First-principles data

DD-PBE0 on HSE06 geometries run on zinc-blende SiGe [F-43m], Au on Si's site, an ordered alloy, charge 0, spin 1/2, about Cs symmetry, nucleus: Si with 4 Ge at 2.38 to 2.41 Å, 2.38 Å from the atom with the most spin, mean of 2 alike (remark: not the lowest state that a search found; the ground state is unsure; sensitive to the k-mesh) finished: net unpaired spin inside the atomic Voronoi polyhedron = 0.038 electrons
PBEsol on HSE06 geometries run on beta-Si3N4 [No. 176], vanadium substitutional on silicon, charge -2, spin 3/2, about Cs symmetry, nucleus: Si with 4 N at 1.65 to 1.77 Å, 3.0 Å from the atom with the most spin, mean of 2 alike finished: net unpaired spin inside the atomic Voronoi polyhedron = 0.026 electrons
r²SCAN on HSE06 geometries run on ordered Hf0.5Zr0.5O2 [No. 7], yttrium substitutional on zirconium, polar orthorhombic phase, Hf and Zr in alternate (001) planes, charge +1, spin 1, about C1 symmetry, nucleus: Y with 8 O at 2.14 to 3.04 Å, part of the defect, 2.38 Å from the atom with the most spin (remark: a lower, rearranged state exists) finished: net unpaired spin inside the atomic Voronoi polyhedron = -0.006 electrons
r²SCAN on HSE06 geometries run on diamond cubic Si [No. 227], substitutional boron atom adjacent to nickel in an interstitial position, charge 0, spin 1/2, about Cs symmetry, nucleus: Si with 4 Si at 2.35 to 2.38 Å, 4.4 Å from the atom with the most spin, mean of 2 alike (remark: another electronic state than HSE06's) finished: net unpaired spin inside the atomic Voronoi polyhedron = 0.003 electrons
r²SCAN on HSE06 geometries run on zinc-blende GaAs [F-43m], Ga on As's site next to Si on As's site, charge +1, spin 1, about Cs symmetry, nucleus: Ga with 3 Ga at 2.55 to 2.59 Å, part of the defect and with the most spin (remark: the ground state is unsure) finished: net unpaired spin inside the atomic Voronoi polyhedron = 0.482 electrons
r²SCAN on HSE06 geometries run on monoclinic HfO2, sulfur substitutional on oxygen adjacent to copper in an interstitial position, charge +2, spin 1/2, on the O site with 3 Hf at a mean 2.08 Å, about C1 symmetry, nucleus: Cu with 3 O at 1.91 to 1.95 Å, 1 S at 2.25 Å and 2 Hf at 2.60 to 2.61 Å, part of the defect and with the most spin finished: net unpaired spin inside the atomic Voronoi polyhedron = 0.492 electrons
DD-PBE0 on HSE06 geometries run on wurtzite GaN [No. 186], molybdenum substitutional on gallium, charge +1, spin 1, about C3v symmetry, nucleus: Mo with 4 N at 1.97 to 2.02 Å, part of the defect and with the most spin finished: net unpaired spin inside the atomic Voronoi polyhedron = 1.544 electrons
HSE run on cassiterite (SnO2), technetium substitutional on tin, charge 0, spin 3/2, about D2h symmetry, nucleus: Sn with 6 O at 2.06 to 2.07 Å, 3.71 Å from the atom with the most spin, mean of 4 alike, the lower in isotropic coupling's size of 2 such finished: net unpaired spin inside the atomic Voronoi polyhedron = 0.003 electrons, spin-up minus spin-down s occupation in the atom's PAW sphere = 0.002 electrons, PAW-sphere p spin population of the atom = 0.002 electrons, atomic d spin population ρd (PAW sphere) = 0.001 electrons